Computed values

Calculations on a neutral rubidium monovacancy in monoclinic CsRbK2Cl4 (space group P2/m) (32-atom cell, chemical potentials of the pure elements) with PET-OMat-S (machine-learned potential) yield a defect formation enthalpy ΔH_f of 3.12 eV.

With SevenNet-l3i5 (machine-learned potential), we obtain for Cs3Au2I (space group C2/c) an E_form of -0.76 eV per atom.

With LAK, we obtain for SrAg2S2 (space group P-3m1) a m_e* of 0.23 mₑ.

Calculations on neutral indium on the titanium site (15-fold site) in orthorhombic Ti3InN (space group Cmmm) (30-atom cell, chemical potentials of the pure elements) with DFT (PBEsol) yield a defect formation enthalpy ΔH_f of 2.52 eV.

Calculations on hexagonal Sr2LaAg6 (space group P6/mmm) with DFT (PBEsol) (remark: without LO-TO splitting) yield a top zone-centre optical mode of 163 cm-1.

With PET-OMat-S (machine-learned potential), we obtain for tetragonal LaPtPdGa2 (space group P4/nmm) a bulk elastic modulus of 105 GPa.

Calculations on a neutral Sb-on-Ga antisite (site 5 of 5) in Ga5Al3As2Sb6 (space group Pm) (32-atom cell) with r2SCAN meta-GGA yield an average outward displacement of the defect's nearest neighbors of 0.220 Å and a maximum displacement of a host atom from its unrelaxed position of 0.297 Å.

Calculations on monoclinic La2Ir2Cu (space group C2/m) with r2SCAN meta-GGA yield an electronic density of states near the Fermi level (within about 0.4 eV) of 0.568 states/eV per atom.

With HSE06 hybrid DFT, we obtain for a (110) slab of ScHf3Pt2 (~8 Å thick, indexed on the ordered crystal's axes, outermost Sc replaced by Y) a work function Φ of 3.04 eV.

Calculations on the (001) surface of La4Zn2O (space group I4/mmm) (21.8 Å film) with DFT-LDA yield a theoretical bandgap energy of 0.00 eV.

With HISS, we obtain for the (010) surface of CdHgSeTe (space group Pmc21) (7.7 Å film) a conduction band minimum below the vacuum level of 3.91 eV.

Calculations on a neutral palladium monovacancy (next to 2 Au, 6 Pd and 4 Zn) in monoclinic Pd5Au2Zn2 (space group C2/m) (36 atoms/cell) with HSE06 hybrid DFT yield an electronic density of states near the Fermi level (within about 0.4 eV) of 0.288 states/eV per atom.

Calculations on a (111) slab of NbW (film thickness ~7 Å) with r2SCAN meta-GGA yield a theoretical bandgap energy of 0.00 eV.

With HSE06 hybrid DFT, we obtain for gallium-site silicon (7-fold site) in monoclinic Y3Cu2Ga7 (space group C2/m) (1/21 substitution) an electronic density of states near the Fermi level (within about 0.4 eV) of 0.238 states/eV per atom.

Calculations on the (001) surface of PbSeO4 (space group P21/c) (10.5 Å film) with HSE06 hybrid DFT yield an average nearest-neighbour interatomic distance of 1.781 Å, a film thickness measured between the outermost atomic centers of 10.09 Å and a closest atom–atom distance of 1.619 Å.

Calculations on cesium-site radium in cubic Cs2KMoF6 (space group Fm-3m) (1/6 substitution) with r²SCAN+D3(BJ)-ATM yield an energy of substitution of 0.90 eV.

With HSE06 hybrid DFT, we obtain for arsenic-site palladium in tetragonal CdAs2 (space group I4122) (1/16 substitution) a theoretical largest eigenvalue gap in the neighborhood of the Fermi level of 0.637 eV and a theoretical energy gap between occupied and unoccupied states of 0.000 eV. In the lab, undoped CdAs2 (tetragonal, I4122) shows a band gap of 1.0 eV.

Calculations on the (101) surface of tetragonal Nb5WMo4 (space group P4/mmm) (12.5 Å thick film) with r2SCAN meta-GGA yield a theoretical bandgap energy of 0.00 eV.

Calculations on a (100) slab of Mn2Pt5Zn (~8 Å thick ({110} of the parent cubic lattice), outermost Mn replaced by Cr) with HSE06 hybrid DFT yield an electronic density of states near the Fermi level (within about 0.2 eV) of 0.382 states/eV per atom, a spin polarization P close to the Fermi level of -5.96 % and a largest on-site spin moment of 4.325 Bohr magnetons.

Calculations on the (100) surface of tetragonal CoIn5 (space group I4/mcm) (3.5 Å thick film) with MS-B86bl (remark: doubtful) yield an electronic density of states near the Fermi level (within about 0.4 eV) of 0.600 states/eV per atom.

With DFT (PBEsol), we obtain for tetragonal CsNaPo (space group P4/nmm) a direction-averaged hole mass m_h (harmonic mean) of 0.723 mₑ, a Hill-averaged shear modulus G_H of 7.04 GPa, an isotropic Young's modulus in the Voigt–Reuss–Hill (VRH) scheme of 18.23 GPa, a second-order elastic constant C11 of 26.42 GPa and a second-order elastic constant C12 of 6.22 GPa.

Calculations on the (010) surface of orthorhombic Au4ZnGe (space group Fddd) (4.5 Å thick film) with vdW-DF2 yield a theoretical bandgap energy of 0.00 eV.

Calculations on boron-site germanium in a sheet of AgBSe2 (1/8 substitution) with mBEEF yield a conduction band minimum below the vacuum level of 5.06 eV.

With r2SCAN meta-GGA, we obtain for orthorhombic Nb3V2Ru3 (space group Amm2) an E_form of -0.29 eV per atom.

With AM05, we obtain for Ba substituting for La in La2Ag3CuAl4 (space group C222) (1 in 6) an electronic density of states near the Fermi level (within about 0.4 eV) of 0.630 states/eV per atom.

With r2SCAN meta-GGA, we obtain for tetragonal TlInF3 (space group I4/mmm) an atomic volume of 18.6 A^3/atom.

With HISS, we obtain for Pd8TeS (space group P-4) an atomic volume of 15.8 A^3/atom.

With TPSS, we obtain for tetragonal Cs2SnPbBr6 (space group P4/m) (remark: doubtful: it includes the strain energy of another functional's geometry) an energy of mixing ΔE_mix (reference states: CsPbBr3 and CsSnBr3, both in space group P4/mbm) of 1.332 meV atom⁻¹.

With HSE06 hybrid DFT, we obtain for the (001) surface of tetragonal TaAs2 (space group I4/mmm) (8.5 Å thick film) a work function Φ of 4.90 eV.

Calculations on platinum-site gold (next to 8 Nb and 4 Pt) in monoclinic Nb2Pt3 (space group C2/m) (1/21 substitution) with r²SCAN+rVV10 yield an electronic density of states near the Fermi level (within about 0.4 eV) of 0.591 states/eV per atom.

Calculations on the (10-10) surface of CaTaN2 (space group R-3m) (4.5 Å film) with HSE03+SOC (remark: doubtful: it includes the strain energy of another functional's geometry) yield a surface energy γ of 2.56 J m-2.

Calculations on tantalum-site manganese in cubic Ta3Ir (space group Pm-3n) (1/24 substitution) with PET-OMat-S (machine-learned potential) yield an energy of substitution of 0.62 eV.